DFT results

r²SCAN gives tetragonal MoSi2 (molybdenum disilicide) (I4/mmm, tetragonal) (structure type C11b, tensile axis [001], superposed hydrostatic tension held at 2 GPa, other stresses relaxed, hydrostatic state taken as zero stress and strain) (remark: past the first instability in r2SCAN) a minimum phonon frequency over q-points commensurate with a small supercell at a tensile strain of 10% (excluding acoustic modes at Γ, imaginary given as negative) of -0.83 THz and a minimum phonon frequency over q-points commensurate with a small supercell at a tensile strain of 15% (excluding acoustic modes at Γ, imaginary given as negative) of -4.04 THz.
rev-vdW-DF2 gives the reaction Al(CH3)2Cl* + TaCl5* → Al(CH3)2Cl2* + TaCl4* on the Al-terminated Al3Ta(110) surface (remark: this method puts whole depositions too far uphill; the program warned about an electronic state) a reaction energy E_rxn, non-interacting separate adsorbates of -0.74 eV.
HSE predicts that Cu on Hf's site in HfZrO4 (Pc) (polar orthorhombic phase, Hf and Zr in alternate (001) planes, charge +2, spin 3/2, about C1 symmetry, nucleus: Zr with 7 O at 2.02 to 2.27 Å, 4.8 Å from the atom with the most spin) (remark: hardly checked against measurements for such a metal; a lower, rearranged state exists; the isotropic part lacks core polarization) has a Zr-91 spin-dipolar hyperfine constant A_dip (A∥ = A_iso + 2A_dip) of -0.15 MHz.
rev-vdW-DF2 predicts that the band of the torsion of OH bonded to Hf (mixed with the bend of OH bonded to two Hf; the higher in wavenumber of 2 such; one mode per cell) on a-HfO2 surface at a coverage of 6.7 OH/nm² (in-plane cell area of 1.2 nm²) (remark: not checked against measurements; one small patch, and a learned potential made the glass) has an IR intensity per cell with the field normal to the surface of 47 km/mol.
rev-vdW-DF2 gives BI3/Mo(111) (remark: this method missed its lab check on binding energies) a harmonic ΔG_ads at 200 °C, 10 Pa of -1.26 eV, a harmonic ΔG_ads at 300 °C, 10 Pa of -1.02 eV and a harmonic ΔG_ads at 400 °C, 10 Pa of -0.79 eV.
B2GP-PLYP-D3(BJ)//ωB97X-D3(BJ) predicts that the gas-phase dissociative ionization e⁻ + Zr(MeCp)2Me → Zr(MeCp)Me + MeCp⁺ + 2 e⁻ (remark: not checked against measurements; a ground state's spin is unsure) has an Eth (thermochemical, 0 K) of 12.76 eV.
r2SCAN+rVV10//rev-vdW-DF2 gives the reaction Sc(Cp)* + H* → Sc* + CpH* on Sc/Si-terminated ScSi(010) (axes c < a < b) (remark: the same calculation in rev-vdW-DF2 missed its lab check; the program warned about an electronic state; the saddle is only one stage's, and another may be higher; DFT didn't follow the whole path) an activation energy Ea (reference: reactants adsorbed separately) of 2.32 eV.
PBEsol on HSE06 geometries gives interstitial Fe in 4H-silicon carbide (P63mc, hexagonal) (4H polytype, charge +1, spin 3/2, about C3v symmetry, nucleus: Si with 4 C at 1.81 to 2.01 Å and 1 Fe at 2.15 Å, 2.15 Å from the atom with the most spin, mean of 3 alike) an atomic spin population (Voronoi partitioning) of 0.024 electrons.
r2SCAN-D4/SMD//B3LYP-D4 gives the aqueous cleavage of the Si-Si bond of Si(OH)2-Si on an edge of a ten-atom cage cut from silicon and capped with H, as on a (100) face (a cluster model of silicon) by water (3 further explicit waters, in pure water, an alternative to the lowest path found, direct path with no adduct) (remark: this method missed its lab check) a Δ‡G at 25 °C (greatest increase from the reactants or any preceding local minimum) of 72.1 kJ/mol.
rev-vdW-DF2 gives SiClCH3 surface species on an WSi2(112) slab (tetragonal, Si-terminated) (remark: this method missed its lab check) a formation energy relative to CH4(g), SiH4(g), HCl(g) and H2(g) of -1.44 eV.
r2SCAN+rVV10//rev-vdW-DF2 predicts that SiHCl2 on Cp-covered NiSi(111) (mixed Ni/Si termination, initially 1.9 Cp ligands per nm²) (in-plane cell area 1.54 nm²) (remark: the same calculation in rev-vdW-DF2 missed its lab check on clean surfaces; the clean surface's cell may differ in width) has an adsorption energy relative to that on the clean surface (positive = destabilized) of -0.17 eV.
binary-encounter-Bethe (BEB) theory on Hartree-Fock orbitals with an ωB97M-V threshold gives gaseous TiCpCl2 (name: dichloro(cyclopentadienyl)titanium) (remark: not checked against measurements; Hartree-Fock's electronic state may differ from DFT's) a total electron-impact ionization cross section Q_ion(70 eV) of 19.7 Å², a total electron-impact ionization cross section Q_ion(100 eV) of 19.1 Å², a total electron-impact ionization cross section Q_ion(200 eV) of 15.1 Å², a total electron-impact ionization cross section Q_ion(500 eV) of 8.88 Å² and a total electron-impact ionization cross section Q_ion(1000 eV) of 5.38 Å².